DFT results

formula & case & method & remark & isotropic ¹⁷⁷Hf hyperfine coupling a [MHz] & axial ¹⁷⁷Hf hyperfine coupling b (A∥ = a + 2b) [MHz] \\
\hline
monoclinic hafnium oxide & lanthanum atom occupying a hafnium lattice site complexed with an oxygen monovacancy, charge -2, spin 1/2, on the O site with 3 Hf at a mean 2.08 Å, about C1 symmetry, nucleus: Hf with 6 O at 2.13 to 2.44 Å, with the most spin & HSE06 & hardly checked against measurements for such a metal; the orbital term is left out, and may be large; the isotropic part lacks core polarization & 87.4 & -9.09 \\